Cs₃GeTe₃ in C2/c by r2SCAN+rVV10 -> electron effective mass 0.73 m_e
Tl₄InSbCl₁₂ in P4/mmm by r2SCAN+rVV10 -> electron effective mass 0.79 m_e